Simulation summary

PBEsol gives Mg3CuO4 in #221 a DOS within ~0.4 eV of EF of 0.171 states/eV per atom. LDA gives NbMo7N8 in #156 (uniaxially strained by -2% along [0001]) a DOS within ~0.4 eV of EF of 0.430 states/eV per atom. RPBE gives VP2O7 in #14 (remark: doubtful) a DOS within ~0.4 eV of EF of 0.294 states/eV per atom and a spin polarisation near the Fermi level of 99.89 %. PBE gives Ba2YCu3O8 in #123 ((001) biaxial strain, ε = -2%) a DOS within ~0.4 eV of EF of 0.492 states/eV per atom and an average of the two in-plane principal stresses (tension taken as positive) of -6.578 GPa.